DFT results

## lithium nickel vanadate in Pnma, #62
r2SCAN+U results
shear modulus: 54 GPa
tensile modulus: 137 GPa

## nickel(III) oxide in C2/m, #12
r2SCAN+U results
shear modulus: 74 GPa
tensile modulus: 185 GPa

## KGe3P3 in Pbam, #55
r2SCAN+rVV10 results
shear modulus: 21 GPa
tensile modulus: 51 GPa

## Th10Pt8Sn5 in P4/mbm
r²SCAN results
shear modulus: 34 GPa
tensile modulus: 92 GPa

## YFe2Co5B2 in Cmmm, #65
r²SCAN results
shear modulus: 114 GPa
tensile modulus: 285 GPa

## beta-silicon triboride
r²SCAN results
shear modulus: 139 GPa
tensile modulus: 325 GPa

## gallium selenate in R-3, #148
r2SCAN+rVV10 results
shear modulus: 34 GPa
tensile modulus: 86 GPa

## ordered In0.5Al0.5As in R3m, #160
r2SCAN+rVV10 results
shear modulus: 35 GPa
tensile modulus: 90 GPa

## Ag2Se in P212121
r²SCAN results
shear modulus: 14 GPa
tensile modulus: 39 GPa

## BeZnAsI in Pna2_1, #33
r2SCAN+rVV10 results
shear modulus: 25 GPa
tensile modulus: 62 GPa

## Rb2PtSnSe4 in I4/mcm, #140
r2SCAN+rVV10 results
shear modulus: 14 GPa
tensile modulus: 37 GPa

## SrLa2Cu2O6 in I4/mmm, #139
r²SCAN results
shear modulus: 72 GPa
tensile modulus: 184 GPa

## Cu3PSe2S2 in Fmm2, #42
r²SCAN results
shear modulus: 33 GPa
tensile modulus: 87 GPa

## Li3Cu4O8 in P-1, #2
r²SCAN results
shear modulus: 31 GPa
tensile modulus: 80 GPa

## Pb2TiGeO6 in Fm-3m, #225
r²SCAN results
shear modulus: 107 GPa
tensile modulus: 273 GPa

## CoNi3Si8 in Pm-3m
r²SCAN results
shear modulus: 86 GPa
tensile modulus: 221 GPa

## Ca10Bi4O3 in I4/mmm, #139
r2SCAN+rVV10 results
shear modulus: 27 GPa
tensile modulus: 69 GPa

## La2CoHfO6 in C2/m, #12
r2SCAN+U results
shear modulus: 61 GPa
tensile modulus: 161 GPa

## Mn3Fe2 in R-3m, #166
r²SCAN results
shear modulus: 54 GPa
tensile modulus: 138 GPa

## ordered Ba0.5Sr0.5Ru2As2 in P4/mmm, #123
r²SCAN results
shear modulus: 42 GPa
tensile modulus: 109 GPa

## CsKZnBe2Te4 in C2/m, #12
r2SCAN+rVV10 results
shear modulus: 13 GPa
tensile modulus: 34 GPa

## Hf3Ga2B4 in P-6m2, #187
r²SCAN results
shear modulus: 86 GPa
tensile modulus: 219 GPa

## AgScHfO4 in Pmc2_1, #26
r²SCAN results
shear modulus: 54 GPa
tensile modulus: 145 GPa

## SmTa3O9 in Pmc2_1, #26
r²SCAN results
shear modulus: 79 GPa
tensile modulus: 198 GPa